Computed values

LAK run on GaHfIr2 (#139) (remark: doubtful: it includes the strain energy of another functional's geometry) finished: E_f = -0.9 eV per atom
r²SCAN run on BCuHgSe4Zn (#82) finished: hole eff. mass (directional harmonic avg.) = 0.308 mₑ